DFT results

## tantalum molybdenum selenide (Ta3MoSe6) (R3, no. 146)
DFT-PBE results
remark: doubtful: the average over energy may be far from the value at the Fermi level itself, and can even change the other way
density of states within about 0.2 eV of the Fermi level: 0.615 states/eV per atom